DFT results

* Ba2PbSc4O9 (space group R-3m): HSE06 atomic volume 14.3 A^3/atom
* HfTaSeS3 (space group Pm): rVV10 atomic volume 21.9 A^3/atom
* CdSnZnO3 (space group P21/m): SevenNet-l3i5 (machine-learned potential) atomic volume 14.7 A^3/atom
* FeCo6Ga5 (space group Cmmm): PBEsol atomic volume 11.4 A^3/atom
* NiIn3 (space group P42/mnm): r²SCAN atomic volume 21.1 A^3/atom
* Hf2Ni2Sn (space group P42/mnm): MACE-MPA-0 (machine-learned potential) atomic volume 16.9 A^3/atom
* Heusler TaRu2Al: PBEsol atomic volume 14.3 A^3/atom
* Lu3AlN (space group Pm-3m): MACE-MPA-0 (machine-learned potential) atomic volume 20.0 A^3/atom